formula, symmetry, functional, remark, excess enthalpy over a mechanical mixture of P6̄2m Hf₃Rh₂In₃ and P6̄2m Sc₃Rh₂In₃ [meV atom⁻¹]
HfSc5Rh4In6, Amm2, OFR2, doubtful: it includes the strain energy of another functional's geometry, -2.688
Hf₂ScRh₂In₃, "Ama2, #40", OFR2, doubtful: it includes the strain energy of another functional's geometry, -2.954